First-principles data

## FeCuAl (space group P4/nmm)
r²SCAN, Reuss's bound at 300 K results
r2SCAN-calculated K_Reuss at room temperature: 133.6 GPa

## defect chalcopyrite CdIn2Se4 (space group I-4, tetragonal)
AMSET without the carriers' screening of phonons (r²SCAN's bands fitted to HSE06's, with spin-orbit coupling) results
POP share of the total electron scattering rate at 900 K (pure crystal): 96 %
AMSET n-type PF_best/PF_worst at 900 K and the optimal doping for the best axis: 1.3
AMSET-calculated best-axis power factor (PF) at 900 K, maximized over electron concentration: 5.2 μW/(cm K²)
electrical conductivity at an electron concentration of 10¹⁹ cm⁻³ and 900 K (AMSET): 91 S/cm
electron mobility at n = 10¹⁹ cm⁻³ and 900 K (AMSET): 57 cm²/Vs

## Na4Fe(P3O9)2·2H2O (space group P-1, triclinic)
r²SCAN+U results
ρ: 2.46 g/cc
decomposition energy (negative if stable): 25 meV/atom

## AgBi3 (space group R-3m, rhombohedral)
r²SCAN+rVV10 results
cell volume per atom: 29.2 Å3/atom

## BaPdS2 (space group Cmcm)
DFT-r2SCAN results
electronic part of the relative permittivity at the r²SCAN level: 7.01

## spinel Fe2GeO4
DFT-HSE06 results
phonon MFP at 50% of cumulative κL at room temperature from the HSE06 Boltzmann transport equation: 40.4 nm
proportion of heat-carrying phonon scattering due to 4-phonon interactions at room temperature (Peierls-Boltzmann equation, HSE06 hybrid functional): 3.4 %
relative increase in HSE06 κph at room temperature with all elements monoisotopic: 0.74 %

## inverse perovskite Ba3SiO
DFT-HSE06 results
calculated smallest direct band-gap energy Eg,dir: 0.67 eV

## Sr2CaO3 (space group P-3m1, trigonal)
DFT-r2SCAN results
formation enthalpy: -3.03 eV atom⁻¹

## Ca3SnSe4 (space group P4/mmm, tetragonal)
DFT-HSE06 results
calculated smallest direct band-gap energy Eg,dir: 0.70 eV

## BaPd4Ga6 (space group P-6m2, hexagonal)
r²SCAN, from the optical spectrum results
free-carrier plasma energy: 5.01 eV

## Mg5FeRh6 (space group P4/mmm)
r²SCAN, from the optical spectrum results
free-carrier plasma energy: 5.75 eV

## CdZnSeS (space group R3m, rhombohedral)
G0W0@r²SCAN (with r²SCAN's spin-orbit coupling added) results
calculated G0W0+SOC direct band gap: 2.41 eV
calculated energy difference between the lowest direct and fundamental quasiparticle gaps (G₀W₀ including spin–orbit coupling): 0.00 eV

## Fe4Co5 (space group I4/mmm)
phonons alone in PBEsol, with the spins held in order, at 300 K results
phonon-limited electron MFP at room temperature: 55.7 nm
phonon-limited electrical resistivity at room temperature: 2.66 μΩ·cm

## langasite-type Ca3Ga3TaSi2O14
r²SCANh, of the electrons alone, at long wavelengths results
n_max − n_min: 0.061
n: 1.778

## Ti2InN (space group P63/mmc)
DFT-r2SCAN results
Fermi velocity (RMS average): 3.35 10⁵ m/s
plasma frequency for light polarized along a: 3.38 eV
ħω_p,b: 3.38 eV
c-axis plasma energy ħω_p: 3.22 eV

## Tm6Ni2Pb (space group Immm, orthorhombic)
DFT-r2SCAN results
⟨ε2^inter⟩ (λ = 800–2500 nm): 37.5
average 700–1350 nm optical absorption per particle volume for a small spherical nanoparticle in water: 5.5 μm² per μm³
average 400–700 nm optical absorption per particle volume for a small spherical nanoparticle in water: 16.6 μm² per μm³